Computed values

When Ba₂Ir₂N₃F₃ (space group Fmm2) is calculated with DFT-PBE, the volume is 19.9 Å³/atom.
When SiGe (space group R-3m) (+1.5% biaxial strain in the (0001) plane) is calculated with DFT-PBEsol, the volume is 22.0 Å³/atom.
We ran DFT-PBEsol on Ti₅NiBSi₂ (space group Amm2) (+2% biaxial strain in the (001) plane, other dimensions held) and found that its density of states within about 0.2 eV of the Fermi level is 0.962 states/eV per atom and its mean in-plane stress, positive in tension is 7.040 GPa.
We ran DFT (LDA) on ZrPtS2Se2 (space group P3m1) (remark: doubtful: it includes the strain energy of another functional's geometry) and found that its formation energy is -1.02 eV/atom.
When ordered Ge₀.₇₅Si₀.₂₅ (space group R3m) (-2.25% biaxial strain in the (0001) plane, other dimensions held) is calculated with PET-OMat-S (machine-learned potential), the lowest optical phonon at the zone centre (negative if imaginary) is 63.62 cm⁻¹.
When CoPdNi2Si8 (space group Cm) is calculated with MACE-MPA-0 (machine-learned potential), the lowest optical phonon at the zone centre (negative if imaginary) is 58.74 cm⁻¹.
We ran DFT-PBEsol on GaP (space group R-3m) (-0.5% biaxial strain in the (11-20) plane) (remark: doubtful) and found that its mean electronic relative permittivity is 12.57 and its long-wavelength refractive index (mean over directions) is 3.546. As measured, unstrained GaP (F-43m) has an electronic permittivity of 9.04 (300 K). As measured, unstrained GaP (zincblende, F-43m) has a refractive index of 3.32 (at 299792 nm, at 1 THz).
We ran HSE06@PBE on a sheet of WTe2 and found that its ionization energy is 4.81 eV.
We ran SevenNet-l3i5 (machine-learned potential) on Cu₂GaN₂I (space group I4̄m2) and found that its volume is 14.1 Å³/atom.
We ran vdW-DF-cx on ordered HfS₀.₅Se₀.₇₅Te₀.₇₅ (space group P3m1) and found that its calculated band gap is 0.00 eV.
We ran DFT-PBEsol on Sr₂TiSnO₆ (space group P4/mmm) (on the lattice of Ba2TiSnO6) (remark: doubtful) and found that its mean electron effective mass is 0.67 m_e.
When WTiCGe (space group R3m) is calculated with DFT (r2SCAN), the density of states within about 0.2 eV of the Fermi level is 0.565 states/eV per atom and the mean Fermi velocity is 4.374 10⁵ m/s.
We ran DFT-PBE on Ge₃Hf₃N₈ (space group P6̄) and found that its volume is 15.1 Å³/atom.
We ran DFT (r2SCAN) on SrC₂N₂S₂ (space group C2/c) (-2% biaxial strain in the (001) plane) and found that its hole mass (harmonic mean over directions) is 1.793 m_e, its energy relative to the unstrained cell is 3.229 meV/atom and its mean in-plane stress, positive in tension is -1.213 GPa.
We ran DFT-PBEsol on ZnIn₂O₄ (space group I4/mmm) and found that its density of states within about 0.2 eV of the Fermi level is 0.093 states/eV per atom.
When ordered In₀.₇₅Ga₀.₂₅P₀.₅As₀.₅ (space group P4̄m2) (+1.5% shear strain between [100] and [001]) is calculated with DFT (LDA), the calculated band gap is 0.00 eV.